Computed values

Al₃C₃Tm (No. 194) / r2SCAN / stiffness coefficient c11 381 GPa / stiffness coefficient c12 88.1 GPa / stiffness coefficient c13 69.1 GPa / stiffness coefficient c33 341 GPa / stiffness coefficient c44 161 GPa
Ba2VOF6 (Cc) / r²SCAN+U / stiffness coefficient c46 1.4 GPa
B₄PtRh₄Sr₂ (No. 69) / r2SCAN / stiffness coefficient c44 80.7 GPa / stiffness coefficient c55 92.2 GPa / stiffness coefficient c66 69.6 GPa
GaMgSc₂ (No. 225) / r2SCAN / stiffness coefficient c11 90.5 GPa / stiffness coefficient c12 57.9 GPa / stiffness coefficient c44 76.3 GPa